transition-state theory on r2SCAN+rVV10 predicts that the reaction O-H* + AlMe2(OiPr) → O-AlMe2* + iPrOH (AlMe2(OiPr) = isopropoxodimethylaluminium) at a full inhibitor layer of bis(dimethylamino)dimethylsilane (bound by SiMe2(NMe2)2 + H* → SiC4H12N* + C2H7N; 2.1 per nm²), less one molecule per cell, on a-SiO<sub>2</sub> (4.1 OH/nm²) (1.45 nm² supercell, gas pressure 10 Pa) (remark: not checked against measurements; one patch of a glass that a learned potential made; the reference layer relaxed to a lower form; the slab has a lower form; with estimated vibrations) has a log10(net TOF / s⁻¹) at 150 °C, without competing reactions of 1.2, a log10(net TOF / s⁻¹) at 250 °C, without competing reactions of 3.8 and a log10(net TOF / s⁻¹) at 350 °C, without competing reactions of 3.6.